Simulation summary

formula	symmetry	case	theory	calculated largest spacing between adjacent energy levels near the Fermi level [eV]	calculated energy of the lowest unoccupied state relative to the highest occupied state [eV]
alpha-cesium hydrogen difluoride	-	sulfur-for-fluorine substitution, on 1 of 16 sublattice sites	revPBE+D3(BJ)	4.144	0.355
Na2ZnBr4	Pnma	neutral Br vacancy (site 1 of 3), 28-atom cell	PBEsol+D3	2.460	0.450